Relaxed structures from a DFT study of Ni on Sc's site in ScAl7N8 (Cm)

They can include metastable forms and reference structures, such as a clean host or a free molecule. Learned potentials proposed many of the starting structures, and made any amorphous part.

A periodic cell (Al28N32NiSc3, charge -2, atomic moments summing to 1 μB), relaxed in r2SCAN with forces of up to 0.17 eV/Å left:
64
Lattice="-5.0116 6.3218 5.4805 5.0116 6.3218 -5.4805 -5.0257 6.3218 -5.484" pbc="T T T"
Al 0.012 11.077 -8.254
N -0.63 9.494 -7.416
Al -2.513 9.488 -7.328
Al -2.443 12.643 -7.303
N -0.532 12.643 -7.272
Al -0.029 6.321 -5.462
N 1.909 6.321 -5.469
Al -4.992 9.39 -5.46
N -3.03 9.491 -5.468
Sc -0.011 9.478 -5.473
N 2.064 9.468 -5.484
N -2.949 12.643 -5.471
N -3.03 15.796 -5.468
Al -4.992 15.896 -5.461
Al -2.516 7.866 -4.554
Al 2.6 7.873 -4.556
N -0.609 7.816 -4.487
N -5.597 7.952 -4.493
N -5.594 10.951 -4.516
Al -2.462 11.073 -4.524
N -0.577 11.146 -4.47
Al -2.462 14.213 -4.524
N -5.594 14.336 -4.516
N -5.597 17.334 -4.492
Al -5 7.888 -2.774
N -3.086 4.729 -2.719
Al 0.024 4.758 -2.738
N 1.933 4.763 -2.726
N -3.086 7.914 -2.719
Al 0.024 7.885 -2.738
N 1.933 7.879 -2.726
Al -5.001 11.036 -2.744
N -3.093 11.047 -2.721
Al 0.032 11.106 -2.662
N -3.093 14.24 -2.721
Al -5.001 14.251 -2.744
N -0.655 12.644 -1.955
N -0.631 6.322 -1.935
N -5.643 9.471 -1.935
N -5.558 12.643 -1.854
Al -2.443 3.161 -1.828
N -0.531 3.173 -1.827
Al -2.516 6.322 -1.846
Al -7.525 9.476 -1.847
Al -2.444 9.482 -1.828
N -0.532 9.47 -1.827
Al -7.501 12.643 -1.809
Al -2.494 12.643 -1.811
Ni -9.893 12.642 -0.141
N -3.021 6.321 0.023
Sc -0.003 6.322 0.003
Sc -5.023 9.486 0.007
N -2.948 9.497 -0.003
N -7.889 12.643 -0.009
Al -4.985 6.321 0.056
Al -2.451 4.707 0.942
Al -2.451 7.936 0.942
Al -7.528 11.098 0.926
Al -2.412 11.092 0.924
N -5.588 7.818 1.01
N -5.62 11.149 0.994
N -3.065 4.744 2.745
N -3.065 7.899 2.745
Al -4.98 7.859 2.819

A periodic cell (Al28N32NiSc3, charge +1, net moment 2 μB), relaxed in HSE06 with forces of up to 0.18 eV/Å left:
64
Lattice="-5.0116 6.3218 5.4805 5.0116 6.3218 -5.4805 -5.0257 6.3218 -5.484" pbc="T T T"
Al 0.037 11.078 -8.215
N -0.623 9.512 -7.434
Al -2.51 9.501 -7.341
Al -2.451 12.643 -7.309
N -0.53 12.644 -7.293
Al -2.51 15.786 -7.34
Ni -5.001 6.322 -5.481
N -3.094 6.316 -5.47
Al 0.021 6.32 -5.462
N 1.949 6.322 -5.47
Al -4.975 9.474 -5.485
N -3.032 9.497 -5.478
Sc -0.026 9.487 -5.481
N 2.061 9.459 -5.474
N -2.973 12.643 -5.487
Al -4.973 15.811 -5.486
N -3.032 15.788 -5.478
N -5.524 7.883 -4.568
Al 2.561 7.884 -4.564
N -5.515 17.407 -4.57
N -0.642 7.796 -4.521
Al -2.522 7.93 -4.516
N -5.599 10.942 -4.499
Al -2.472 11.091 -4.531
N -0.582 11.158 -4.464
Al -2.471 14.195 -4.531
N -5.597 14.344 -4.498
Al 0.02 4.768 -2.754
N 1.949 4.763 -2.758
Al 0.021 7.874 -2.754
N 1.949 7.88 -2.758
N -3.079 4.727 -2.71
Al -4.977 7.888 -2.736
N -3.08 7.916 -2.711
Al -4.993 11.036 -2.733
N -3.069 11.066 -2.711
Al 0.041 11.067 -2.705
N -3.069 14.221 -2.711
Al -4.993 14.252 -2.733
N -5.634 9.455 -1.953
N -0.612 6.321 -1.933
Al -7.503 12.642 -1.874
Al -2.437 3.157 -1.82
N -0.519 3.172 -1.831
Al -2.498 6.322 -1.833
Al -2.436 9.487 -1.82
N -0.518 9.47 -1.832
N -5.585 12.644 -1.813
Al -2.498 12.643 -1.808
N -0.55 12.644 -1.797
Al -4.975 6.322 0.044
N -3.016 6.323 0.026
Sc -0.017 6.321 0.008
Sc -5.035 9.476 -0.001
N -2.947 9.507 0.007
Al -2.461 4.711 0.943
Al -2.459 7.933 0.944
Al -2.452 11.084 0.916
N -5.593 7.806 1.017
Al -7.532 11.033 0.965
N -5.652 11.165 0.96
N -3.072 4.741 2.757
Al -4.971 7.898 2.776
N -3.072 7.901 2.758

A periodic cell (Al28N32NiSc3, charge -1, net moment 2 μB), relaxed in HSE06 with forces of up to 0.14 eV/Å left:
64
Lattice="-5.0116 6.3218 5.4805 5.0116 6.3218 -5.4805 -5.0257 6.3218 -5.484" pbc="T T T"
Al 0.021 11.066 -8.246
N -0.628 9.493 -7.417
Al -2.516 9.485 -7.328
Al -2.443 12.643 -7.308
N -0.528 12.643 -7.294
N -2.969 6.322 -5.482
Al 0.009 6.322 -5.452
N 1.943 6.321 -5.467
Al -4.994 9.444 -5.451
N -3.038 9.484 -5.47
Sc -0.012 9.477 -5.481
N 2.06 9.474 -5.48
N -2.966 12.643 -5.481
Al -4.994 15.843 -5.451
N -3.037 15.803 -5.47
Al -2.504 7.865 -4.551
Al 2.587 7.888 -4.552
N -0.602 7.815 -4.496
N -5.579 7.944 -4.511
N -5.602 10.965 -4.501
Al -2.472 11.074 -4.536
N -0.583 11.148 -4.493
Al -2.472 14.212 -4.536
N -5.601 14.322 -4.501
N -5.579 17.343 -4.512
Al -4.99 7.899 -2.765
N -3.077 4.729 -2.72
Al 0.027 4.757 -2.739
N 1.941 4.758 -2.729
N -3.077 7.914 -2.72
Al 0.028 7.885 -2.739
N 1.941 7.885 -2.729
Al -4.992 11.04 -2.735
N -3.079 11.048 -2.723
Al 0.026 11.096 -2.713
Al -4.993 14.247 -2.734
N -3.079 14.238 -2.723
N -0.618 6.321 -1.928
N -5.639 9.472 -1.937
N -0.619 12.643 -1.93
Al -2.438 3.163 -1.825
N -0.521 3.161 -1.824
Al -2.507 6.321 -1.845
Al -7.527 9.48 -1.848
Al -2.437 9.48 -1.825
N -0.52 9.482 -1.824
Al -7.482 12.643 -1.803
N -5.55 12.643 -1.83
Al -2.488 12.643 -1.822
Al -4.986 6.321 0.031
N -3.023 6.321 0.02
Sc -0.009 6.321 0.005
Sc -5.023 9.488 0
N -2.951 9.491 0.001
Al -2.462 4.716 0.949
Al -2.461 7.927 0.949
Al -7.516 11.1 0.93
Al -2.424 11.076 0.928
N -5.595 7.816 0.987
N -5.614 11.149 0.984
N -3.073 4.753 2.757
Al -4.986 7.869 2.768
N -3.073 7.89 2.757
Ni -4.981 6.322 5.44

A periodic cell (Al28N32NiSc3, charge -2, net moment 1 μB), relaxed in HSE06 with forces of up to 0.14 eV/Å left:
64
Lattice="-5.0116 6.3218 5.4805 5.0116 6.3218 -5.4805 -5.0257 6.3218 -5.484" pbc="T T T"
Al 0.012 11.077 -8.228
N -0.632 9.5 -7.387
Al -2.517 9.498 -7.313
Al -2.443 12.655 -7.298
N -0.532 12.655 -7.273
N -2.873 6.333 -5.48
Al -0.025 6.334 -5.451
N 1.91 6.329 -5.463
N -3.039 9.501 -5.459
Sc -0.011 9.49 -5.454
N 2.056 9.486 -5.478
N -2.963 12.656 -5.469
N -3.029 15.808 -5.465
Al -4.993 15.903 -5.455
Al -5.004 9.426 -5.443
Al 2.609 7.883 -4.56
N -0.607 7.831 -4.482
Al -2.518 7.874 -4.548
N -5.595 7.971 -4.506
N -5.602 10.981 -4.508
Al -2.467 11.087 -4.521
N -0.58 11.159 -4.47
Al -2.471 14.227 -4.525
N -5.602 14.337 -4.505
N -5.623 17.307 -4.448
Al -5.002 7.902 -2.786
N -3.083 4.74 -2.712
Al 0.021 4.77 -2.729
N 1.93 4.772 -2.71
N -3.085 7.925 -2.713
Al 0.024 7.898 -2.734
N 1.938 7.892 -2.722
Al -5.001 11.05 -2.739
N -3.092 11.06 -2.717
Al -5.004 14.267 -2.734
N -3.096 14.26 -2.721
Al 0.026 11.131 -2.646
N -0.665 12.689 -1.964
N -0.626 6.335 -1.923
N -5.642 9.484 -1.935
Al -2.443 3.175 -1.82
N -0.528 3.184 -1.82
Al -2.516 6.335 -1.842
Al -7.526 9.491 -1.846
Al -2.446 9.492 -1.821
N -0.536 9.479 -1.823
Al -7.49 12.652 -1.796
N -5.549 12.656 -1.845
Al -2.501 12.664 -1.809
Ni 0.139 12.406 -0.17
N -3.027 6.336 0.025
Sc -0.008 6.339 0.01
Sc -5.033 9.499 0
N -2.967 9.502 0.003
Al -4.99 6.335 0.055
Al -2.461 4.725 0.949
Al -7.52 11.114 0.93
Al -2.437 11.093 0.938
N -5.596 7.838 0.995
Al -2.46 7.946 0.953
N -5.609 11.152 0.998
N -3.065 4.76 2.751
Al -4.993 7.886 2.79
N -3.075 7.908 2.761

A periodic cell (Al28N32NiSc3, charge -3), relaxed in HSE06 with forces of up to 0.11 eV/Å left:
64
Lattice="-5.0116 6.3218 5.4805 5.0116 6.3218 -5.4805 -5.0257 6.3218 -5.484" pbc="T T T"
Al 0.003 11.082 -8.258
N -0.632 9.509 -7.393
Al -2.511 9.504 -7.326
Al -2.437 12.653 -7.29
N -0.528 12.652 -7.262
Al -4.991 9.386 -5.453
N -3.023 9.507 -5.458
Sc -0.011 9.501 -5.456
N 2.052 9.468 -5.488
Sc -5.025 12.653 -5.475
N -2.953 12.652 -5.459
N -3.022 15.797 -5.458
Al -4.99 15.921 -5.454
N -2.773 6.33 -5.389
Al -0.102 6.33 -5.445
N 1.849 6.331 -5.448
Al 2.602 7.867 -4.563
Al -2.506 7.894 -4.52
N -0.597 7.855 -4.462
N -5.609 7.972 -4.485
N -5.59 10.967 -4.527
Al -2.458 11.087 -4.503
Al -2.458 14.217 -4.503
N -5.59 14.339 -4.526
N -5.609 17.336 -4.485
N -0.57 11.157 -4.448
Al -5.008 7.901 -2.777
N -3.089 4.73 -2.697
Al 0.031 4.76 -2.723
N 1.938 4.782 -2.711
N -3.089 7.93 -2.697
Al 0.031 7.901 -2.723
N 1.938 7.879 -2.711
Al -5.043 11.044 -2.738
N -3.138 11.043 -2.723
Al -5.043 14.261 -2.738
N -3.138 14.262 -2.723
Al 0.051 11.155 -2.593
N -0.812 12.653 -1.977
N -0.628 6.33 -1.923
N -5.643 9.475 -1.912
Al -2.449 3.158 -1.82
N -0.534 3.182 -1.816
Al -2.519 6.33 -1.843
Al -7.522 9.479 -1.846
Al -2.449 9.503 -1.82
N -0.534 9.479 -1.816
Al -7.612 12.652 -1.77
N -5.591 12.653 -1.85
Al -2.598 12.652 -1.795
N -3.021 6.331 0.02
Sc -5.022 9.482 0.024
N -2.96 9.515 -0.007
Al -4.987 6.33 0.074
Al -2.444 4.705 0.927
Al -2.444 7.956 0.928
Al -2.41 11.117 0.918
N -5.582 7.826 1.032
Al -7.517 11.089 0.96
N -5.608 11.127 1.019
N -3.035 4.713 2.706
N -3.037 7.947 2.708
Al -4.962 7.828 2.885
Ni -4.612 6.322 4.969

A periodic cell (Al28N32NiSc3, charge +1, net moment 4 μB), relaxed in HSE06:
64
Lattice="-5.0116 6.3218 5.4805 5.0116 6.3218 -5.4805 -5.0257 6.3218 -5.484" pbc="T T T"
Al 0.038 11.082 -8.211
N -0.621 9.516 -7.436
Al -2.508 9.495 -7.337
Al -2.451 12.644 -7.307
N -0.529 12.643 -7.285
Al -2.511 15.79 -7.34
Ni -4.986 6.317 -5.478
N -3.067 6.318 -5.48
Al 0 6.32 -5.466
N 1.922 6.321 -5.467
Al -4.964 9.47 -5.491
N -3.024 9.493 -5.473
Sc -0.025 9.495 -5.48
N 2.056 9.462 -5.474
N -2.97 12.644 -5.484
Al -4.966 15.813 -5.492
N -3.025 15.793 -5.475
N -5.564 7.881 -4.583
Al 2.531 7.878 -4.563
N -5.543 17.403 -4.569
N -0.624 7.809 -4.517
Al -2.503 7.907 -4.527
N -5.594 10.935 -4.506
Al -2.471 11.091 -4.526
Al -2.469 14.197 -4.527
N -5.592 14.35 -4.504
N -0.58 11.167 -4.449
Al 0.026 4.768 -2.753
Al 0.024 7.875 -2.752
N -3.079 4.726 -2.721
N 1.95 4.761 -2.749
Al -4.977 7.878 -2.74
N -3.081 7.916 -2.722
N 1.945 7.881 -2.748
Al -4.992 11.032 -2.738
N -3.074 11.061 -2.712
Al 0.047 11.066 -2.693
N -3.073 14.225 -2.713
Al -4.991 14.254 -2.736
N -5.635 9.445 -1.964
N -0.614 6.322 -1.933
Al -7.488 12.64 -1.854
Al -2.438 3.156 -1.82
N -0.519 3.173 -1.829
Al -2.5 6.321 -1.841
Al -2.439 9.486 -1.823
N -0.521 9.472 -1.83
N -5.573 12.642 -1.831
Al -2.529 12.644 -1.802
N -0.59 12.655 -1.788
N -3.01 6.323 0.022
Sc -0.015 6.321 0.008
Sc -5.031 9.472 -0.008
N -2.946 9.506 0.007
Al -4.969 6.325 0.052
Al -2.457 4.71 0.942
Al -2.454 7.932 0.944
Al -2.474 11.09 0.918
N -5.589 7.808 1.025
Al -7.511 11.053 0.953
N -5.634 11.152 0.963
N -3.07 4.746 2.757
Al -4.962 7.905 2.781
N -3.066 7.896 2.758

A periodic cell (Al28N32NiSc3, charge -3), relaxed in HSE06 with forces of up to 0.12 eV/Å left:
64
Lattice="-5.0116 6.3218 5.4805 5.0116 6.3218 -5.4805 -5.0257 6.3218 -5.484" pbc="T T T"
Al 0.012 11.055 -8.275
N -0.613 9.454 -7.447
Al -2.495 9.475 -7.341
Al -2.428 12.64 -7.318
N -0.517 12.639 -7.294
N -2.889 6.322 -5.461
N 1.907 6.321 -5.468
Al -4.994 9.38 -5.467
N -3.016 9.489 -5.469
Sc -0.034 9.456 -5.505
N 2.026 9.455 -5.485
N -2.893 12.641 -5.507
N -3.029 15.796 -5.464
Al -5.008 15.883 -5.454
Al -0.031 6.32 -5.43
Sc -4.991 12.634 -5.352
Al 2.58 7.877 -4.552
N -0.596 7.825 -4.462
Al -2.502 7.861 -4.541
N -5.618 7.974 -4.46
N -5.655 10.889 -4.541
Al -2.46 11.085 -4.527
N -0.567 11.129 -4.499
Al -2.457 14.195 -4.522
N -5.657 14.381 -4.543
N -5.597 17.337 -4.514
Al -4.994 7.91 -2.757
Al -4.976 11.125 -2.807
Al -4.972 14.148 -2.811
N -3.08 4.73 -2.708
Al 0.029 4.767 -2.713
N 1.946 4.756 -2.733
N -3.076 7.907 -2.709
Al 0.029 7.871 -2.708
N 1.942 7.884 -2.722
N -3.059 11.02 -2.716
Al 0.016 11.083 -2.7
N -3.052 14.251 -2.711
N -0.665 12.609 -1.983
N -0.609 6.319 -1.899
N -5.627 9.508 -1.942
Al -2.442 3.165 -1.819
N -0.53 3.171 -1.83
Al -2.489 6.317 -1.829
Al -7.509 9.485 -1.847
Al -2.439 9.473 -1.818
N -0.523 9.47 -1.825
Al -7.505 12.646 -1.78
N -5.589 12.64 -1.774
Al -2.499 12.631 -1.823
Ni 0.128 0.228 -0.193
Al -4.998 6.319 0.039
N -3.042 6.316 0.023
Sc -5.041 9.503 -0.002
N -2.982 9.504 -0.009
Al -2.48 4.695 0.939
Al -2.482 7.939 0.934
Al -7.527 11.101 0.942
Al -2.403 11.089 0.912
N -5.576 7.824 0.998
N -5.62 11.143 1.017
N -3.073 7.891 2.747
N -3.082 4.746 2.758
Al -4.987 7.849 2.822

A periodic cell (Al28N32NiSc3, charge +3), relaxed in DD-RSH-CAM:
64
Lattice="-5.0116 6.3218 5.4805 5.0116 6.3218 -5.4805 -5.0257 6.3218 -5.484" pbc="T T T"
Al 0.064 11.111 -8.16
N -0.615 9.542 -7.448
Al -2.496 9.514 -7.341
Al -2.457 12.644 -7.284
N -0.527 12.645 -7.254
Ni -4.967 6.323 -5.466
N -3.177 6.323 -5.465
Al -0.022 6.323 -5.46
N 1.895 6.323 -5.457
N 2.058 9.449 -5.46
Al -4.928 9.504 -5.52
N -3.013 9.501 -5.468
Sc -0.037 9.503 -5.473
Sc -5.047 12.645 -5.454
N -2.976 12.645 -5.464
Al -4.928 15.786 -5.52
N -3.013 15.788 -5.468
N -5.522 7.778 -4.619
Al 2.476 7.865 -4.559
N -5.523 17.511 -4.62
N -0.648 7.805 -4.517
Al -2.506 7.961 -4.489
N -5.587 10.903 -4.493
Al -2.465 11.108 -4.507
Al -2.466 14.182 -4.506
N -5.588 14.387 -4.494
N -0.575 11.172 -4.41
N -3.076 4.731 -2.702
Al 0.019 4.785 -2.747
N 1.95 4.77 -2.749
Al -4.947 7.856 -2.679
N -3.076 7.915 -2.702
Al 0.019 7.86 -2.747
N 1.951 7.875 -2.749
Al -4.987 11.018 -2.729
Al 0.081 11.011 -2.688
N -3.062 11.068 -2.69
N -3.062 14.221 -2.69
Al -4.987 14.271 -2.73
N -5.626 9.426 -1.967
N -0.604 6.323 -1.914
Al -7.507 9.453 -1.861
Al -7.483 12.645 -1.906
Al -2.435 3.155 -1.801
N -0.516 3.183 -1.82
Al -2.48 6.323 -1.815
Al -2.435 9.491 -1.801
N -0.516 9.463 -1.82
N -5.588 12.645 -1.821
Al -2.59 12.644 -1.773
N -0.532 12.645 -1.651
N -2.994 6.323 0.046
Sc -5.049 9.465 0.008
N -2.954 9.519 0.021
Al -4.953 6.323 0.09
Al -2.448 4.697 0.949
Al -2.449 7.948 0.949
Al -2.536 11.103 0.921
Al -7.518 11.006 0.992
N -5.66 11.162 0.963
N -5.587 7.796 1.07
N -3.057 4.738 2.77
N -3.057 7.907 2.77
Al -4.93 7.957 2.792

A periodic cell (Al28N32NiSc3, charge +3), relaxed in DD-RSH-CAM with forces of up to 0.15 eV/Å left:
64
Lattice="-5.0116 6.3218 5.4805 5.0116 6.3218 -5.4805 -5.0257 6.3218 -5.484" pbc="T T T"
Al 0.06 11.09 -8.162
N -0.619 9.528 -7.431
Al -2.498 9.504 -7.331
Al -2.449 12.646 -7.287
N -0.523 12.645 -7.264
N -3.114 6.323 -5.465
Al -0.007 6.324 -5.454
N 1.928 6.321 -5.458
Al -4.927 9.505 -5.507
N -3.008 9.5 -5.462
Sc -0.03 9.497 -5.471
N 2.07 9.454 -5.454
Sc -5.039 12.645 -5.455
N -2.97 12.644 -5.468
Al -4.927 15.784 -5.507
N -3.008 15.79 -5.46
N -5.552 7.886 -4.557
N -5.551 17.403 -4.556
N -0.631 7.807 -4.51
Al -2.498 7.943 -4.495
Al 2.475 7.871 -4.542
N -5.588 10.915 -4.491
Al -2.47 11.105 -4.507
Al -2.468 14.183 -4.51
N -5.586 14.374 -4.49
N -0.579 11.171 -4.427
N -3.072 4.723 -2.704
Al 0.022 4.785 -2.74
N 1.95 4.765 -2.734
Al -4.953 7.879 -2.683
N -3.073 7.921 -2.703
Al 0.022 7.861 -2.739
N 1.949 7.881 -2.735
Al -4.993 11.02 -2.727
Al 0.08 11.007 -2.705
N -3.075 11.064 -2.696
N -3.074 14.227 -2.699
Al -4.993 14.268 -2.725
N -0.61 6.323 -1.912
N -5.633 9.441 -1.95
Al -7.481 12.644 -1.888
Al -2.434 3.151 -1.803
N -0.513 3.184 -1.817
Al -2.49 6.322 -1.825
Al -7.512 9.463 -1.85
Al -2.435 9.494 -1.804
N -0.515 9.462 -1.817
N -5.578 12.644 -1.814
Al -2.601 12.646 -1.796
N -0.583 12.644 -1.83
N -2.994 6.324 0.038
Sc -5.043 9.47 0.009
N -2.943 9.513 0.026
Ni -0.003 12.645 -0.002
Al -4.949 6.321 0.074
Al -2.535 11.095 0.94
Al -2.447 4.709 0.954
Al -2.444 7.938 0.955
Al -7.509 11.026 0.984
N -5.641 11.162 0.97
N -5.588 7.795 1.053
N -3.059 4.74 2.769
N -3.059 7.905 2.769
Al -4.932 7.96 2.775

A periodic cell (Al28N32NiSc3, charge +2, net moment 1 μB), relaxed in DD-RSH-CAM:
64
Lattice="-5.0116 6.3218 5.4805 5.0116 6.3218 -5.4805 -5.0257 6.3218 -5.484" pbc="T T T"
Al 0.049 11.085 -8.185
N -0.624 9.519 -7.44
Al -2.507 9.498 -7.343
Al -2.451 12.643 -7.297
N -0.528 12.643 -7.279
N -3.078 6.321 -5.453
Al -0.003 6.321 -5.466
N 1.932 6.321 -5.475
N 2.07 9.448 -5.468
Al -4.937 9.489 -5.509
N -3.018 9.49 -5.474
Sc -0.025 9.488 -5.484
N -2.975 12.643 -5.48
Al -4.937 15.798 -5.509
N -3.018 15.797 -5.475
N -5.549 7.875 -4.552
Al 2.498 7.868 -4.552
N -5.549 17.412 -4.551
N -0.626 7.804 -4.514
Al -2.498 7.929 -4.506
N -5.592 10.918 -4.504
Al -2.468 11.095 -4.529
N -0.581 11.159 -4.465
Al -2.468 14.192 -4.53
N -5.592 14.369 -4.504
N -3.076 4.726 -2.709
Al 0.02 4.773 -2.745
N 1.944 4.765 -2.746
Al -4.962 7.879 -2.704
N -3.076 7.917 -2.709
Al 0.02 7.87 -2.745
N 1.944 7.878 -2.746
Al -4.989 11.022 -2.739
Al 0.048 11.05 -2.723
N -3.074 11.057 -2.714
N -3.074 14.229 -2.714
Al -4.989 14.265 -2.738
N -5.635 9.445 -1.96
N -0.61 6.322 -1.923
Al -7.518 9.467 -1.863
Al -7.488 12.643 -1.893
Al -2.432 3.152 -1.816
N -0.516 3.168 -1.827
Al -2.491 6.321 -1.829
Al -2.432 9.491 -1.817
N -0.516 9.475 -1.827
N -5.582 12.643 -1.826
Al -2.547 12.643 -1.825
N -0.593 12.643 -1.833
Ni -0.014 12.643 -0.085
N -3.002 6.322 0.031
Sc -0.017 6.321 0.016
Sc -5.036 9.476 -0.004
N -2.941 9.517 0.012
Al -4.965 6.322 0.056
Al -2.452 4.702 0.944
Al -2.452 7.941 0.944
Al -2.514 11.097 0.929
N -5.592 7.806 1.015
Al -7.51 11.036 0.975
N -5.637 11.16 0.967
N -3.071 4.745 2.755
Al -4.964 7.915 2.758
N -3.07 7.898 2.755

A periodic cell (Al28N32NiSc3, net moment 3 μB), relaxed in DD-RSH-CAM:
64
Lattice="-5.0116 6.3218 5.4805 5.0116 6.3218 -5.4805 -5.0257 6.3218 -5.484" pbc="T T T"
Al 0.023 11.071 -8.241
N -0.626 9.505 -7.433
Al -2.515 9.492 -7.335
Al -2.448 12.643 -7.309
N -0.531 12.643 -7.294
Al -2.515 15.795 -7.335
Ni -4.985 6.321 -5.481
N -3.044 6.322 -5.484
Al 0.012 6.321 -5.458
N 1.938 6.321 -5.467
Al -4.984 9.45 -5.468
N -3.03 9.488 -5.471
Sc -0.017 9.491 -5.483
N 2.06 9.47 -5.478
N -2.968 12.643 -5.482
Al -4.984 15.836 -5.468
N -3.03 15.799 -5.471
N -5.568 7.892 -4.558
Al 2.564 7.886 -4.559
N -5.568 17.395 -4.558
N -0.611 7.812 -4.511
Al -2.497 7.882 -4.545
N -5.596 10.946 -4.502
Al -2.468 11.083 -4.53
N -0.58 11.16 -4.465
Al -2.468 14.204 -4.53
N -5.596 14.34 -4.502
Al -4.988 7.894 -2.76
N -3.082 4.728 -2.727
Al 0.025 4.764 -2.75
N 1.943 4.759 -2.741
N -3.082 7.915 -2.727
Al 0.025 7.879 -2.75
N 1.943 7.883 -2.741
Al -4.991 11.037 -2.736
N -3.074 11.058 -2.716
Al 0.034 11.089 -2.695
Al -4.991 14.249 -2.736
N -3.074 14.228 -2.716
N -5.638 9.46 -1.952
N -0.62 6.321 -1.934
Al -2.438 3.161 -1.825
N -0.521 3.167 -1.827
Al -2.508 6.321 -1.847
Al -2.438 9.482 -1.825
N -0.522 9.475 -1.828
Al -7.485 12.643 -1.823
N -5.565 12.643 -1.828
Al -2.495 12.643 -1.808
N -0.585 12.643 -1.81
Al -4.979 6.321 0.043
N -3.016 6.321 0.02
Sc -0.013 6.321 0.005
Sc -5.029 9.474 -0.002
N -2.952 9.495 0.003
Al -2.456 4.714 0.947
Al -2.456 7.929 0.947
Al -7.509 11.083 0.936
Al -2.447 11.078 0.922
N -5.592 7.805 1.016
N -5.623 11.153 0.969
N -3.071 4.75 2.757
Al -4.978 7.875 2.785
N -3.071 7.893 2.757

A periodic cell (Al28N32NiSc3, charge -1, net moment 2 μB), relaxed in DD-RSH-CAM with forces of up to 0.18 eV/Å left:
64
Lattice="-5.0116 6.3218 5.4805 5.0116 6.3218 -5.4805 -5.0257 6.3218 -5.484" pbc="T T T"
Al 0.018 11.063 -8.244
N -0.631 9.49 -7.417
Al -2.518 9.488 -7.328
Al -2.444 12.643 -7.306
N -0.532 12.643 -7.289
Al -2.519 15.798 -7.327
Al 0.005 6.321 -5.455
N 1.941 6.321 -5.468
Al -4.994 9.438 -5.45
N -3.033 9.488 -5.467
Sc -0.008 9.48 -5.483
N 2.061 9.475 -5.481
N -2.961 12.643 -5.476
Al -4.994 15.849 -5.451
N -3.034 15.799 -5.467
Al -2.498 7.864 -4.551
Al 2.586 7.891 -4.551
N -0.598 7.817 -4.499
N -5.591 7.964 -4.5
N -5.597 10.963 -4.507
Al -2.462 11.075 -4.532
N -0.577 11.147 -4.488
Al -2.462 14.211 -4.532
N -5.597 14.324 -4.507
N -5.591 17.322 -4.5
Al -4.993 7.902 -2.763
N -3.079 4.727 -2.721
Al 0.026 4.761 -2.743
N 1.938 4.76 -2.729
N -3.079 7.915 -2.721
Al 0.026 7.882 -2.743
N 1.937 7.883 -2.729
Al -4.996 11.039 -2.739
N -3.085 11.049 -2.724
Al 0.025 11.099 -2.707
Al -4.996 14.248 -2.739
N -3.084 14.238 -2.724
N -0.625 6.322 -1.932
N -5.643 9.475 -1.936
N -0.63 12.643 -1.934
Al -2.437 3.162 -1.827
N -0.523 3.166 -1.826
Al -2.514 6.321 -1.848
Al -2.438 9.481 -1.827
N -0.524 9.477 -1.827
Al -7.483 12.643 -1.807
N -5.553 12.643 -1.836
Al -2.492 12.643 -1.824
Al -4.984 6.322 0.038
N -3.022 6.321 0.019
Sc -0.005 6.321 0.001
Sc -5.02 9.485 -0.003
N -2.951 9.49 0
Ni -10.009 12.643 -0.026
N -7.957 12.643 -0.004
Al -2.456 4.717 0.945
Al -2.456 7.926 0.945
Al -7.51 11.101 0.929
Al -2.425 11.074 0.93
N -5.589 7.818 0.992
N -5.609 11.148 0.982
N -3.072 4.748 2.751
Al -4.986 7.865 2.773
N -3.071 7.895 2.752

A periodic cell (Al28N32NiSc3, charge -2, net moment 1 μB), relaxed in DD-RSH-CAM with forces of up to 0.15 eV/Å left:
64
Lattice="-5.0116 6.3218 5.4805 5.0116 6.3218 -5.4805 -5.0257 6.3218 -5.484" pbc="T T T"
Al 0.006 11.075 -8.217
N -0.635 9.497 -7.381
Al -2.52 9.5 -7.31
Al -2.445 12.655 -7.293
N -0.536 12.655 -7.263
N -2.864 6.337 -5.483
Al -0.029 6.335 -5.454
N 1.906 6.33 -5.462
N -3.037 9.504 -5.455
N 2.059 9.484 -5.479
Sc -5.03 12.667 -5.478
N -2.958 12.655 -5.462
N -3.013 15.804 -5.466
Al -4.985 15.927 -5.465
Al -5.005 9.421 -5.443
Sc -0.007 9.495 -5.45
Al 2.61 7.883 -4.558
N -0.605 7.83 -4.485
Al -2.513 7.875 -4.549
N -5.595 7.963 -4.51
N -5.594 10.98 -4.516
Al -2.456 11.087 -4.514
N -0.571 11.16 -4.455
Al -2.463 14.226 -4.522
N -5.595 14.348 -4.512
N -5.645 17.292 -4.422
Al -5.008 7.899 -2.789
N -3.086 4.742 -2.715
Al 0.018 4.772 -2.729
N 1.923 4.773 -2.705
N -3.092 7.922 -2.718
Al 0.018 7.891 -2.737
N 1.932 7.887 -2.722
Al -5 11.048 -2.746
N -3.093 11.059 -2.715
Al -5.006 14.272 -2.74
N -3.102 14.261 -2.723
Al 0.033 11.136 -2.62
N -0.68 12.702 -1.974
N -0.635 6.331 -1.925
Al -7.524 9.486 -1.851
N -5.639 9.484 -1.94
N -5.55 12.656 -1.852
Al -2.445 3.174 -1.821
N -0.533 3.187 -1.822
Al -2.523 6.336 -1.842
Al -2.447 9.486 -1.825
N -0.544 9.466 -1.831
Al -7.487 12.653 -1.802
Al -2.507 12.667 -1.811
Ni 0.119 12.395 -0.16
N -3.022 6.333 0.028
Sc -5.029 9.497 -0.005
N -2.966 9.505 0.001
Al -4.987 6.334 0.064
Al -2.451 4.722 0.947
Al -2.451 7.949 0.945
Al -7.513 11.115 0.927
Al -2.445 11.093 0.945
N -5.589 7.84 0.996
N -5.605 11.152 0.997
N -3.055 4.757 2.745
Al -4.994 7.889 2.787
N -3.072 7.914 2.753
